First-principles data

r2SCAN gives the (10-1) surface of KZn(BH4)Cl2 (P21/m) (ending in Cl over H and ZnBH2) a displacement of surface chlorine atoms away from the middle of the slab of -0.24 Å. r2SCAN gives a (210) slab of BaKAsO₄ (Pnma, no. 62) (outermost layer O, subsurface O) a surface formation energy of 0.52 J/m². r2SCAN+rVV10 with HSE06 band edges gives Br replacing Se in Hg₂P₂Se₆ (C2/c, no. 15) (site 8f at 0.21 0.11 0.16) a ZPL (h⁺ capture at q = -1) of 0.96 eV, a dFC (hole capture, initial charge state -1) of 0.54 eV, an average phonon energy ⟨ħω⟩ for hole trapping at a defect of charge -1 of 13 meV, a Huang–Rhys factor S (lower bound, hole capture, q = -1) of 40.6, a classical barrier height Eb for nonradiative h⁺ capture at q = -1 of 0.08 eV and an emission maximum assuming radiative hole capture by a center of charge -1 of 0.42 eV. r2SCAN gives a (001) slab of ordered Mg₀.₂₅Cd₀.₂₅Zn₀.₅O (I4̄2m, no. 121) (outermost layer half a plane of Zn, subsurface 2 O) a displacement of surface zinc atoms away from the middle of the slab of -0.59 Å. r2SCAN with HSE06 band edges gives Mg on Sn's site in MgSnN2 (Pna21) a (−/2−) thermodynamic transition level above the valence band edge of 1.45 eV and a (−/2−) thermodynamic transition level below the conduction band edge of 0.82 eV. r2SCAN gives a (101̄1) slab of SnLa₃O₆ (R3̄, no. 148) (outermost layer O, subsurface La) an average surface energy of 0.87 J/m², an empty surface state depth below EC of 0.36 eV and a mean tensile surface stress averaged over in-plane directions of 0.6 N/m. r2SCAN on a learned potential's paths gives migration of the N vacancy in HfScN₂ (R3̄m, no. 166) (path: the easiest) an Em of 4.28 eV. r2SCAN predicts that a (100) slab of YSbF₈ (P2₁/m, no. 11) (outermost layer F, subsurface half a plane of F and Sb, from the bulk band edges) has an ionization potential (IP) of 10.12 eV.